DFT results

* LaNiBH (P4/nmm, #129): r2SCAN ΔEf -0.51 eV/atom
* SrBi2O4 (C2/m): G₀W₀@r²SCAN (with r²SCAN's spin-orbit coupling added) calculated minimum direct band gap (G0W0+SOC) 4.14 eV, calculated offset of the smallest direct gap above the band gap in G0W0 with SOC 0.10 eV
* CrZr2VN4 (Cm, #8): r2SCAN V/N 10.6 Å³ per atom
* Na4PtO5 (I4/m, #87): r2SCAN ΔEf -1.18 eV/atom
* Y4Al2O9 (P21/c): r2SCAN elongation of the Wulff polyhedron 1.18, flatness of the crystal's equilibrium form 1.14, area fraction of the dominant facet family in the Wulff shape 60 %, surface energy weighted by Wulff facet area fractions 1.20 J m⁻², formation energy of a 5-nanometer particle -3.554 eV/atom, degree of sphericity of the equilibrium crystal habit 0.86
* CsCu2NbO4 (I4/mcm, #140): HSE06 calculated minimum direct band gap 3.64 eV
* FeNiAs2 (Pmc2_1, #26), spin-paired calculation: r2SCAN V/N 13.4 Å³ per atom
* HgBeO2 (P21): r²SCAN+rVV10 calculated band gap 1.51 eV
* Y7V8O24 (Cm): r2SCAN V/N 11.2 Å³ per atom
* CuZr2N2S2 (R3m), (10-17) surface: r2SCAN E_surf 0.83 J m⁻²
* CuHg2Ga(100) (I4/mcm, #140): r2SCAN workfunction 4.22 eV
* RuC (P-6m2, #187), spin-paired calculation: r2SCAN ΔEf 0.62 eV/atom
* TlGa9(OH)10F20 (P-1, #2): r2SCAN bulk modulus 72 GPa
* Sc7Pd39BeSn8Si (Imm2, #44): PBEsol ΔEf -0.67 eV/atom
* Rh2GaAs (Pmc2_1, #26): r²SCAN+rVV10 ΔEf -0.58 eV/atom
* YSiTe3 (P-31m, #162): r2SCAN ε∞ (r2SCAN) 8.99